{"compound": "AlEt3 adsorbed on Ge(100)-(2×1), with one OH and one H on each dimer, and every OH on the same side of the row", "system": "coverage 0.78 per nm², reacted: split into AlC4H11O (with OH from the surface, on O) and C2H5 (on Ge), 1 Al-C bond opened", "method": "ωB97M-V//r2SCAN+rVV10", "remark": "not checked against measurements; counts from the monomer, though the vapour can be largely dimers; other products may be lower", "reaction energy for chemisorption from the gas, with reaction at the surface (negative = exothermic) [eV]": -3.00}
{"compound": "HfCp(NMe2)3 adsorbed on hydroxylated monoclinic HfO2(001), with 7.6 bridging OH per nm²", "system": "coverage 0.95 per nm², reacted: HfC11H24N3 (with H from the surface, on Hf and O)", "method": "rev-vdW-DF2//r2SCAN+rVV10", "remark": "not checked against measurements; other products may be lower", "reaction energy for chemisorption from the gas, with reaction at the surface (negative = exothermic) [eV]": -1.38}
{"compound": "SiH₃(NiPr₂) on the unhydroxylated, clean rutile SnO₂(110) slab", "system": "coverage 0.78 per nm², reacted: split into SiC6H16N (on O) and H (on O), 1 Si-H bond opened", "method": "r2SCAN+rVV10", "remark": "not checked against measurements; electrons probably enter the slab's conduction band, so it's sensitive to the cell and method; depends on the slab's thickness; other products may be lower", "reaction energy for chemisorption from the gas, with reaction at the surface (negative = exothermic) [eV]": -3.82}
{"compound": "HBr adsorbed on AlN(0001), with OH on three in four of the top Al atoms and H2O on the rest", "system": "coverage 1.00 per nm², reacted: split into Br (unbound) and H (on O), 1 Br-H bond opened", "method": "HSE06-D3//r2SCAN+rVV10", "remark": "not checked against measurements; the slab has an unscreened polarization field; the surface is metastable, as it has a lower form; other products may be lower", "reaction energy for chemisorption from the gas, with reaction at the surface (negative = exothermic) [eV]": -1.22}
{"compound": "Hf(NMe2)4 adsorbed on GaN(10-10), with one OH on each top Ga and one H on each top N", "system": "coverage 1.01 per nm², reacted: split into HfC6H18N3 (on O) and C2H7N (with H from the surface, unbound), 1 Hf-N bond opened", "method": "rev-vdW-DF2//r2SCAN+rVV10", "remark": "not checked against measurements; other products may be lower", "reaction energy for chemisorption from the gas, with reaction at the surface (negative = exothermic) [eV]": -1.92}
{"compound": "EtOH adsorbed on bare monoclinic ZrO2(001)", "system": "coverage 0.93 per nm², reacted: split into C2H5O (on Zr) and H (on O), 1 O-H bond opened", "method": "rev-vdW-DF2//r2SCAN+rVV10", "remark": "the surface is metastable, as it has a lower form; other products may be lower", "reaction energy for chemisorption from the gas, with reaction at the surface (negative = exothermic) [eV]": -2.42}
{"compound": "SiMe2(NMe2)2 adsorbed on bare β-Si3N4(0001)", "system": "coverage 0.67 per nm², reacted: split into SiC6H17N2 (on N and Si) and H (on N), 1 C-H bond opened", "method": "ωB97M-V//r2SCAN+rVV10", "remark": "not checked against measurements; the surface is metastable, as it has a lower form; other products may be lower", "reaction energy for chemisorption from the gas, with reaction at the surface (negative = exothermic) [eV]": -5.72}